First-principles data

- Al2NiRh (Fm-3m): HSE12s (remark: without LO-TO splitting) highest optical phonon frequency at Γ 336 1/cm
- niobium monoselenide (P-6m2), at the lattice parameters of NbS: r²SCAN density of states N(E) averaged over approximately EF ± 0.2 eV 0.526 states/eV per atom, average electron speed at the Fermi level 5.978 10⁵ m/s
- Cd5S3Te2 (I-4m2): rev-vdW-DF2 calculated smallest direct gap 0.300 eV
- La3SSc (Pm-3m): LAK calculated Eg 0.00 eV
- AgAuAl2O4 (P-6m2), at 10 GPa: SCAN calculated Eg 0.64 eV
- R-niobium(V) oxide, uniaxial ε_[001] = -3%, ε⊥ = 0: HSE06 calculated Eg 3.55 eV [observed: Nb2O5 (phase not stated): band gap = 3.4 eV (n-type)]
- C2Nb2SiW (P6_3/mmc): PET-OMat-S (machine-learned potential) V/N 12.9 Å^3/atom
- KNaTiF6 (P312), +3% biaxial strain in the (10-10) plane, other dimensions held: HSE06 calculated Eg 7.24 eV
- IrPZr (F-43m): PET-OMAD-S (machine-learned potential) formation energy -0.91 eV atom⁻¹
- BiLiSr (I4_1md): r²SCAN calculated Eg 0.67 eV
- Ni3S (Cmcm): HSE06 (remark: doubtful: it relaxed to a cell whose proportions differ from the given one's by over 8%) formation energy -0.20 eV atom⁻¹
- Al3CoGa2Nb3 (P-62m), at the lattice parameters of Nb3CoAl3Si2: HSE06 net magnetization 0.24 μB/atom